Relaxed structures from a DFT study of an O vacancy in amorphous InGaZnO4 of low density (5.24 g/cm³)

They can include metastable forms and reference structures, such as a clean host or a free molecule. Learned potentials proposed many of the starting structures, and made any amorphous part.

A periodic cell (Ga24In24O95Zn24, charge +2), relaxed in HSE06:
167
Lattice="13.4749 0 0 0 13.4749 0 0 0 13.4749" pbc="T T T"
O 8.33 3.622 0.131
O 2.834 5.514 0.248
In 7.062 5.475 0.232
O 9.392 12.27 0.228
O 5.562 7.214 0.437
O 10.902 1.359 0.5
O 1.431 8.879 0.499
Zn 12.139 5.901 0.559
O 13.377 0.049 0.805
Zn 10.498 8.851 0.947
O 11.697 4.051 0.977
In 1.487 6.92 1.038
O 2.89 0.448 1.087
Zn 0.368 10.209 1.341
O 8.735 9.463 1.364
In 9.658 2.776 1.516
O 10.827 7.008 1.563
O 1.527 3.71 1.746
Ga 1.345 13.097 1.809
O 12.145 9.506 1.94
Zn 11.875 0.594 2.027
Zn 8.871 12.844 1.998
O 7.782 5.924 2.086
O 13.345 6.243 2.226
Zn 5.006 6.983 2.225
Zn 9.636 5.76 2.276
O 5.214 5.023 2.436
O 1.456 11.367 2.351
O 7.241 11.718 2.38
O 2.93 6.818 2.543
O 9.116 1.106 2.615
In 13.145 3.843 2.566
In 3.244 4.481 2.742
Ga 3.408 0.942 2.879
Ga 8.312 10.27 2.913
O 9.736 4.072 3.122
In 12.142 7.694 3.157
O 12.119 2.066 3.301
O 12.416 12.693 3.377
O 1.778 0.295 3.475
O 3.683 2.603 3.522
O 9.655 11.48 3.489
O 4.932 0.194 3.596
In 6.953 4.721 3.561
In 11.652 10.791 3.593
Ga 6.19 12.37 3.713
O 6.801 2.772 3.918
O 4.982 7.514 4.129
O 10.787 8.954 4.165
Zn 8.254 1.609 4.252
Ga 3.169 7.121 4.334
O 7.964 9.246 4.412
In 1.293 11.868 4.417
O 5.489 10.843 4.468
Zn 5.214 2.029 4.581
O 13.123 4.244 4.587
O 13.454 10.198 4.625
In 10.961 3.288 4.719
O 2.844 5.33 4.736
O 7.464 13.175 4.97
In 12.374 0.452 5.071
O 12.983 7.339 5.085
In 6.102 8.811 5.213
O 7.708 5.639 5.288
Zn 9.221 12.163 5.335
O 2.27 8.29 5.361
O 10.873 5.301 5.456
Ga 9.524 9.117 5.47
O 9.337 2.407 5.603
Ga 0.508 8.783 5.627
Ga 12.682 5.658 5.709
O 2.783 11.699 5.885
Ga 4.499 11.192 5.962
O 0.441 12.944 6.021
O 10.681 13.173 5.987
Ga 9.34 5.957 6.097
O 12.119 2.144 6.227
Zn 0.287 3.112 6.308
Ga 3.096 4.553 6.348
O 5.466 1.472 6.473
O 9.506 10.595 6.549
Ga 6.708 0.131 6.642
O 4.916 4.358 6.586
O 9.669 7.707 6.564
O 4.632 9.479 6.627
O 2.218 2.945 6.693
O 6.763 7.773 7.02
O 5.702 12.115 7.038
In 6.599 5.577 7.106
In 10.015 1.257 7.159
O 13.351 4.866 7.182
Zn 2.843 8.769 7.181
O 0.882 9.169 7.4
In 1.835 12.666 7.51
Ga 5.504 2.885 7.631
O 8.102 0.414 7.766
O 7.151 3.568 7.845
O 2.567 5.595 7.807
O 8.776 5.665 7.874
Zn 8.516 7.694 8.131
Zn 5.531 8.617 8.255
Zn 10.053 10.813 8.343
Ga 2.575 2.416 8.463
O 10.113 2.885 8.57
Ga 8.689 4.014 8.736
Ga 0.932 5.098 8.651
O 3.512 11.713 8.749
O 3.659 8.203 8.823
Ga 5.329 11.769 8.821
O 2.219 0.691 8.872
O 4.307 2.835 9.039
O 10.332 0.189 9.146
O 5.933 6.045 9.059
In 0.105 9.889 9.081
O 0.659 11.895 9.194
In 3.901 6.205 9.271
O 1.351 3.441 9.378
O 5.987 10.123 9.372
O 11.666 10.682 9.458
Ga 8.349 13.232 9.517
Zn 12.266 12.811 9.558
O 12.648 1.247 9.72
O 0.246 6.376 9.674
O 8.663 8.63 9.733
O 8.784 11.43 9.665
O 6.415 12.911 9.728
Ga 10.947 1.858 9.847
Ga 7.625 10.119 10.183
In 2.516 12.452 10.423
O 8.275 4.331 10.466
Zn 0.538 2.172 10.595
Zn 3.71 9.085 10.607
Zn 6.956 5.79 10.705
O 3.349 5.135 10.897
O 13.445 8.956 10.988
Zn 5.752 0.438 11.158
O 8.414 0.611 11.216
In 4.592 3.463 11.17
O 5.055 7.889 11.233
O 2.591 10.5 11.248
Ga 0.629 7.032 11.254
O 6.151 2.212 11.534
O 10.464 2.3 11.56
Zn 9.101 8.123 11.578
In 11.825 10.35 11.595
In 8.164 2.723 11.734
O 2.278 7.778 11.661
O 11.807 12.57 11.677
O 4.025 13.309 11.67
O 1.369 0.133 11.844
O 7.493 9.828 12.002
O 5.755 4.988 12.159
O 7.86 6.824 12.176
Ga 1.449 9.496 12.246
O 0.134 2.996 12.256
In 10.1 0.196 12.397
O 3.102 2.591 12.389
In 4.11 6.475 12.428
Zn 6.426 8.309 12.547
O 10.433 9.191 12.476
Ga 13.41 12.769 12.632
Ga 2.947 0.813 12.757
O 0.133 6.242 12.843
O 0.079 10.909 12.822
Zn 11.856 2.812 12.915
In 1.674 3.953 13.11
Zn 8.525 10.667 13.328
